First-principles data

When neutral Vac_Zr in HfN₂OZr [I4mm] (supercell of 25 atoms) is calculated with rev-vdW-DF2 (remark: doubtful: the moment doesn't fit the electron count, so bands are partly filled on this k-mesh), the total spin magnetic moment of the cell is 3.22 Bohr magnetons and the largest local magnetic moment (spin contribution) is 0.357 Bohr magnetons.
We ran HSE06 hybrid DFT on Hf_V in Ir₃V [Pm-3m] (1 in every 8 substituted) and found that its substitutional energy is -1.26 eV.
We ran r²SCAN+D3(BJ) on Cl_O (next to 2 Bi) in BaBi₄Br₂O₆ [I4/mmm] (1 in every 12 substituted) (remark: doubtful) and found that its average DOS within approximately ±0.4 eV of the Fermi level is 0.084 states/eV per atom.
When a (110) slab of CaIrY (thickness t ≈ 7 Å) is calculated with N12-SX (remark: doubtful: the gap is so narrow that the bands may be crossed or inverted), the computed E_g^dir is 0.106 eV.